Calculated properties

1. CsLiCl₂ (No. 129), (100)-oriented surface, t_film = 12.1 Å: DFT-HSE06 specific surface energy 0.18 J/m2
2. Ti2BiSb (P21): DFT (LDA) (remark: doubtful: it includes the strain energy of another functional's geometry) E_form -0.37 eV atom⁻¹
3. Ag₂Al₂SSe₃ (No. 5), Te replacing S (TeS), 1 out of 4: DFT-HSE06 (remark: doubtful: it includes the strain energy of another functional's geometry) energy of substitution 0.95 eV
4. Ca2GaAl (Cmcm), neutral Al vacancy, 32-atom cell, from the pure elements: DFT-HSE06 (remark: doubtful: it includes the strain energy of another functional's geometry) formation energy E_f 1.24 eV
5. Sc5PdGa4 (P4/mmm): DFT-PBEsol computed Eg 0.00 eV
6. CuSn₂Sb₃ (No. 9), Ge replacing Sn (GeSn) (site 2 of 2), 1 out of 12: DFT-PBEsol density of electronic states g(E) within roughly 0.4 eV on either side of the Fermi level 0.182 states/eV per atom
7. rhodium diarsenide (No. 14): DFT-HSE06 computed Eg 0.74 eV [lab value: optical gap 1.15 eV (300 K, direct)]
8. KMnCl3 (P4/mbm): r2SCAN+rVV10 (remark: not the ground state) computed Eg 2.35 eV
9. Ag₂Sn₃Se₈ (No. 12): DFT-HSE06 computed energy gap between occupied and unoccupied states 0.000 eV
10. In₃Ga₂P₅ (No. 5), (100)-oriented surface, t_film = 13.5 Å: DFT-PBEsol IP 4.69 eV
11. TiSn₂S₂Se₄ (No. 164): r2SCAN+D3(BJ) computed energy gap between occupied and unoccupied states 0.153 eV
12. Cu₂Ag₂Al₃ (No. 1): PET-MAD-S 1.6 (machine-learned potential) VRH shear modulus G 27.38 GPa, Young's modulus (Voigt–Reuss–Hill average) 74.98 GPa, highest Gamma-point phonon wavenumber of the calculated cell 316.8 cm^-1, formation energy referenced to the R3 phases of Ag₄Al₃ and Cu₄Al₃ 32.61 meV per atom, Hill-averaged Poisson ratio 0.369, polycrystalline longitudinal sound velocity 4.406 km/s
13. Mg₂ZrTiNi₄Bi₄ (No. 82): DFT-HSE06 crystallographic density Dx 9.025 g/cm^3, average nearest-neighbour interatomic distance 2.616 Å, a 6.136 Å, c-axis lattice parameter 12.30 Å, Zr–neighbour distance averaged over the 4 closest atoms 2.640 Å, Ti–neighbour distance averaged over the 4 closest atoms 2.557 Å
14. Ta₄MoCr (No. 123), (110)-oriented surface, t_film = 6.7 Å: DFT-PBEsol density of electronic states g(E) within roughly 0.2 eV on either side of the Fermi level 1.199 states/eV per atom
15. Y₃CuAl₃Ge₂ (No. 157), neutral Al antisite on the Ge site (AlGe), 27-atom supercell, referenced to the pure elements: vdW-DF3-opt2 (remark: doubtful: it includes the strain energy of another functional's geometry) formation energy E_f 0.87 eV
16. Cs₃PS₃ (No. 160), neutral interstitial Cs (Csᵢ), simulation box of 56 atoms: DFT-PBEsol total spin magnetic moment of the cell 1 μB, largest on-site spin moment 0.198 μB